Simulation summary

According to HSE, a Co interstitial adjacent to Ga on a lattice site (Co$_\text{i}$–Ga$_\text{Si}$) in diamond cubic Si (charge 0, spin 1, about C3v symmetry, nucleus: Co with 1 Ga at 2.43 Å and 9 Si at 2.45 to 2.76 Å, part of the defect and with the most spin) (remark: transition-metal guests' couplings missed their lab check; the orbital term is left out, and may be large) has a ⁵⁹Co principal A value of smallest magnitude of -111 MHz, a ⁵⁹Co HFC principal value A$_{ii}$ of intermediate magnitude of -137 MHz, a principal value of A(⁵⁹Co) with the largest absolute value of -137 MHz and a core contribution to the ⁵⁹Co Fermi-contact hyperfine constant of -229 MHz.